Calculated properties

## Cu9GaAl2 (P4/mmm)
r²SCAN results
mean atomic volume: 12 A^3/atom

## Sc5Al2As (I4/mcm)
r²SCAN results
mean atomic volume: 21 A^3/atom